Computed values

compound & space group & system & theory & remark & result \\
\hline
La2Pt3ZnSb4 & P-4m2 & - & DFT-PBEsol & - & D$_{calc}$ 10.39 g/cm3; average nearest-neighbor distance 2.783 angstrom; cell parameter a 4.710 angstrom; cell parameter along the c axis 10.20 angstrom; first-shell ⟨d⟩ at the Pt site 2.654 angstrom \\
InSc$_2$Y$_3$N$_6$ & Pmm2 & - & TPSSh & - & calculated energy gap 1.16 eV \\
CoGeF$_4$ & C2/c & - & PBEsol+DMFT & - & largest long-lived d-shell local moment in the paramagnetic state 2.928 μB; max. d-shell μ$_{inst}$ 2.941 μB \\
SrMgAg5 & I-4m2 & - & PET-MAD-S 1.6 (machine-learned potential) & - & E$_{form}$ -0.20 eV per atom \\
AuTaF6 & P42/mcm & - & DFT-r2SCAN & without LO-TO splitting & highest phonon wavenumber at q = 0 (without LO–TO splitting) 688 cm⁻¹ \\
CuCo5 & Cmmm & +2.25% biaxial strain in the (100) plane & MEAM (force field) & - & E$_{strain}$ 8.852 meV/atom; average of the two in-plane principal stresses (tension taken as positive) 4.476 GPa \\
Cu$_2$RhSc$_3$Ge$_3$ & Amm2 & - & SevenNet-l3i5 (machine-learned potential) & - & K$_0$ 116 GPa \\
Ag$_3$Sc & P4/nmm & - & DFT-PBEsol & - & average volume per atom 18.2 Å³/atom \\